Calculated properties

## rhombohedral Hf$_{3}$Mo$_{2}$WN$_{6}$ (R32, no. 155)
r²SCAN results
density of states within about 0.4 eV of the Fermi energy: 0.396 states/eV per atom
Γ-point frequency of the computational cell's topmost phonon branch: 614.8 cm-1

## rhombohedral SrNbO$_{3}$ (R-3c, no. 167)
TASK results
density of states within about 0.4 eV of the Fermi energy: 0.250 states/eV per atom

## tetragonal Mg$_{2}$YSi$_{2}$ (P4/mmm, no. 123)
HSE12 results
density of states within about 0.4 eV of the Fermi energy: 0.239 states/eV per atom

## cubic Ru$_{4}$Cu$_{3}$NiP$_{4}$ (P-43m, no. 215)
HSEsol results
remark: doubtful
density of states within about 0.4 eV of the Fermi energy: 0.292 states/eV per atom

## Hg5AuCu2 (I4/mmm)
r²SCAN results
density of states within about 0.4 eV of the Fermi energy: 0.315 states/eV per atom
Γ-point frequency of the computational cell's topmost phonon branch: 142.3 cm-1

## tetragonal TaVIr$_{6}$Al$_{4}$ (I4/mmm, no. 139)
HISS results
density of states within about 0.4 eV of the Fermi energy: 0.158 states/eV per atom
Γ-point frequency of the computational cell's topmost phonon branch: 430.6 cm-1
mixing energy relative to TaIr$_{3}$Al$_{2}$ and VIr$_{3}$Al$_{2}$ in the P4/mmm structure: -45.35 meV per atom

## monoclinic ZrGe$_{3}$S$_{2}$Se$_{6}$ (Pm, no. 6)
LDA results
density of states within about 0.4 eV of the Fermi energy: 0.318 states/eV per atom

## tetragonal LaSi$_{2}$Sb (P4/mmm, no. 123)
LAK results
remark: doubtful
density of states within about 0.4 eV of the Fermi energy: 0.513 states/eV per atom

## Cu3RhAl4 (Im-3m)
r²SCAN+rVV10 results
density of states within about 0.4 eV of the Fermi energy: 0.217 states/eV per atom

## tetragonal PtMn (P4/mmm, no. 123), +0.8% uniaxial strain parallel to [001]
r²SCAN+rVV10 results
remark: doubtful: the run may have ended in a false, metastable or unconverged electronic or spin state
density of states within about 0.4 eV of the Fermi energy: 0.345 states/eV per atom
largest atomic spin magnetic moment: 4.002 Bohr magnetons
lab value: unstrained PtMn (P4/mmm): ordered moment = 4.3 μB (for Mn, neutron diffraction)

## monoclinic ZrPb$_{2}$ (P2$_{1}$/m, no. 11)
OFR2 results
density of states within about 0.4 eV of the Fermi energy: 0.410 states/eV per atom

## orthorhombic MgScCu$_{2}$ (Immm, no. 71)
r²SCAN results
density of states within about 0.4 eV of the Fermi energy: 0.596 states/eV per atom

## monoclinic Mn$_{3}$PdPt$_{2}$Ni$_{6}$ (C2/m, no. 12)
HSE03 results
density of states within about 0.4 eV of the Fermi energy: 0.336 states/eV per atom
near-E$_{F}$ spin polarization: -35.61 %
largest atomic spin magnetic moment: 4.266 Bohr magnetons
mixing energy relative to MnPtNi$_{2}$ and MnPdNi$_{2}$ in the P4/mmm structure: -3.584 meV per atom

## trigonal Ti$_{2}$Nb$_{4}$CN$_{5}$ (P3m1, no. 156)
HSE results
density of states within about 0.4 eV of the Fermi energy: 0.227 states/eV per atom
near-E$_{F}$ spin polarization: 29.00 %
largest atomic spin magnetic moment: 0.573 Bohr magnetons

## trigonal Zr$_{2}$O (P-3m1, no. 164)
GGA-PBEsol results
density of states within about 0.4 eV of the Fermi energy: 0.400 states/eV per atom
Γ-point frequency of the computational cell's topmost phonon branch: 407.5 cm-1

## Ga3Al3N5As (P3m1)
HSE results
density of states within about 0.4 eV of the Fermi energy: 0.067 states/eV per atom

## tetragonal BaMn$_{2}$As$_{2}$O (P4/mmm, no. 123)
AM05 results
density of states within about 0.4 eV of the Fermi energy: 0.630 states/eV per atom
largest atomic spin magnetic moment: 3.201 Bohr magnetons

## monoclinic CuPb$_{2}$As$_{3}$ (Cc, no. 9), (010)-plane biaxial strain: -1.5%
SG4 results
density of states within about 0.4 eV of the Fermi energy: 0.261 states/eV per atom

## hexagonal Ti$_{3}$AlN$_{2}$ (P6$_{3}$/mmc, no. 194), with the lattice vectors of Ti$_{3}$GaN$_{2}$
r²SCAN+D3(BJ) results
density of states within about 0.4 eV of the Fermi energy: 0.421 states/eV per atom

## HfMo3S6Te2 (P3m1)
GGA-PBEsol results
density of states within about 0.4 eV of the Fermi energy: 0.191 states/eV per atom

## C15 TaCo2 (Fd-3m)
PBEsol+SOC results
density of states within about 0.4 eV of the Fermi energy: 1.490 states/eV per atom
largest atomic spin magnetic moment: 0.358 Bohr magnetons
largest orbital moment magnitude on any atom: 0.028 Bohr magnetons

## SrZn2GeSi (Fmm2)
r²SCAN results
density of states within about 0.4 eV of the Fermi energy: 0.174 states/eV per atom

## rhombohedral Sc$_{6}$TeSe$_{12}$ (R-3, no. 148)
GGA-PBEsol results
density of states within about 0.4 eV of the Fermi energy: 0.237 states/eV per atom

## Hf4Ta4SiGe3 (Amm2)
HSE results
density of states within about 0.4 eV of the Fermi energy: 0.352 states/eV per atom

## cubic La$_{6}$GaFeO$_{2}$ (Fm-3m, no. 225)
r²SCAN results
remark: not the ground state
density of states within about 0.4 eV of the Fermi energy: 0.960 states/eV per atom
near-E$_{F}$ spin polarization: -21.55 %
largest atomic spin magnetic moment: 3.560 Bohr magnetons

## Rh6ZnGaSn4 (P6/mmm), on the lattice of Co6ZnGaSn4
rMS-RPBEl results
density of states within about 0.4 eV of the Fermi energy: 0.561 states/eV per atom

## tetragonal Hf$_{3}$Te$_{2}$ (I4/mmm, no. 139)
HSE06+D3(BJ) results
density of states within about 0.4 eV of the Fermi energy: 0.350 states/eV per atom

## tetragonal FeRh$_{2}$Pb (I4/mmm, no. 139)
HSE results
density of states within about 0.4 eV of the Fermi energy: 0.247 states/eV per atom
near-E$_{F}$ spin polarization: -9.04 %
largest atomic spin magnetic moment: 3.619 Bohr magnetons

## CaTl2Te4 (Cccm), on the lattice of CaIn2Te4
GGA-PBEsol results
density of states within about 0.4 eV of the Fermi energy: 0.269 states/eV per atom

## orthorhombic CaAuP (Amm2, no. 38)
TM results
density of states within about 0.4 eV of the Fermi energy: 0.243 states/eV per atom

## monoclinic Fe$_{8}$CoNi$_{3}$ (C2/m, no. 12)
HSE results
density of states within about 0.4 eV of the Fermi energy: 0.334 states/eV per atom
near-E$_{F}$ spin polarization: -34.23 %
largest atomic spin magnetic moment: 3.337 Bohr magnetons

## cubic Sc$_{6}$AlFeO$_{2}$ (Fm-3m, no. 225)
PBEsol+SOC results
density of states within about 0.4 eV of the Fermi energy: 0.906 states/eV per atom
largest atomic spin magnetic moment: 2.592 Bohr magnetons
largest orbital moment magnitude on any atom: 0.109 Bohr magnetons